Calculated properties

[r2SCAN+rVV10] parallel bilayer of BN with its upper layer shifted 1/6 of the cell's long diagonal from Ab Ab stacking, at -2% biaxial strain, sites lettered from the bottom, anions in capitals, Ab Bc is at 1/3 (remark: not checked against measurements): energy relative to Ab Bc stacking = 14.37 meV per unit cell, interlayer spacing between the facing atomic planes = 3.423 Å, electrostatic potential step (vacuum above minus below) = 25.0 mV